First-principles data

optB86b-vdW on r2SCAN geometries run on TaN [P-62m], Ir migration by the interstitial mechanism (remark: not checked against measurements; may not be converged with the cell's size) finished: solution energy at the highest saddle (against bulk Ir) = 10.51 eV
PBEsol on r2SCAN geometries run on zirconium boride [#191], tantalum interstitial migration (remark: not checked against measurements; may not be converged with the cell's size) finished: solution energy at the highest saddle (against bulk Ta) = 14.93 eV